| crystal | system | method | remark | core-level Mo 3d5/2 binding energy (from the Fermi level, calibrated to one measured line) [eV] | core-level Mo 3d5/2 binding-energy shift (relative to the substrate's own line) [eV] | initial-state part of the Mo 3d5/2 shift (relative to the substrate's own line) [eV] | final-state (screening) part of the Mo 3d5/2 shift (relative to the substrate's own line) [eV] |
|---|---|---|---|---|---|---|---|
| uncovered (110) face of molybdenum | surface Mo atom (bonded to 10 Mo, and to 2 C and Ni of the adsorbate; 0.2 Å above the adsorbate-free surface's top heavy atom; one of 3 alike) beside intact adsorbed NiCp2, adsorbed at a surface density of 0.89 × 10¹⁴ per cm² | r2SCAN ΔSCF on r2SCAN+rVV10 geometries | its lab check passed, but had no case like this; partly dissociated, with a bond stretched by over 18%; at best metastable, as a reacted form is lower | 227.84 | -0.06 | 0.08 | -0.14 |